Computed values

We ran BLYP on PdIn₂ (space group I4/mcm) and found that its bulk modulus B0 is 51 GPa.

We ran PET-OMat-S (machine-learned potential) on cubic Laves phase PuPt₂ and found that its bulk modulus B0 is 148 GPa.

When Pd₂Ge₃ (space group P6₃/mmc) is calculated with hybrid DFT (HSE06), the bulk modulus B0 is 117 GPa.

When Hf₂CuAs₄ (space group P4̄m2) is calculated with PET-MAD-S 1.6 (machine-learned potential), the bulk modulus B0 is 108 GPa.